First-principles data

Formula; Space group; Method; Remark; Result
rhombohedral SrCN2(01-12)/tetragonal SnO2(110) interface; -; r2SCAN+rVV10; -; "work per unit area to separate the interface into two free surfaces 1.53 J/m²; shortest interatomic distance across the interface 2.18 Å; interface dipole Δ -2.58 eV"
cubic LaPb3(111)/cubic Ge(111) interface; -; r2SCAN+rVV10; this method failed a lab check: work of separation; work per unit area to separate the interface into two free surfaces 1.73 J/m²
LuScO3 (lutetium scandium oxide); R3c, #161; r2SCAN; -; "strain ε of the best symmetry-retaining coincidence lattice with GaN(0001) 0.5 %; area of the smallest interface cell matching the GaN(0001) substrate to within 2% 26 Å²; misfit strain for the best simple symmetry-preserving match to GaN(0001) 0.5 %; in-plane strain for the best simple epitaxial match to (0001)-oriented GaN 0.5 %"
Fm-3m Au(111) on P-3m1 CaO2H2(0001); -; r2SCAN+rVV10 with HSE06 band edges; this method failed a lab check: a barrier's change between two metals on one substrate; "ΦBn 4.57 eV; ΦBp 1.57 eV"
Ga0.5In0.5As/In0.4375Al0.5625As0.875Sb0.125 heterojunction, coherently strained to (001)-oriented InAs0.3125P0.6875; -; HSE06 with spin–orbit coupling; -; "conduction-band edge of In0.4375Al0.5625As0.875Sb0.125 above that of Ga0.5In0.5As 0.571 eV; valence-band edge of Ga0.5In0.5As above that of In0.4375Al0.5625As0.875Sb0.125 0.151 eV; calculated Eg(In0.5Ga0.5As) 0.530 eV; calculated Eg(In0.4375Al0.5625As0.875Sb0.125) 1.25 eV"
P4/nmm PbClF(001) on I41/amd BaCu2O2(001); -; r2SCAN+rVV10 with HSE06 band edges; -; "valence-band edge of PbClF above that of BaCu2O2 -2.95 eV; conduction-band edge of PbClF above that of BaCu2O2 -1.24 eV"
Pt3Mg on amorphous ZrO2; -; r2SCAN; "a learned potential made the glass; this method failed a lab check: effective work function on HfO₂"; effective gate work function φm,eff 4.64 eV
tetragonal MgF2(101)/orthorhombic Gd3GaO6(110) interface; -; r2SCAN+rVV10; -; "work per unit area to separate the interface into two free surfaces 0.741 J/m²; shortest interatomic distance across the interface 2.02 Å; interface dipole Δ 0.781 eV"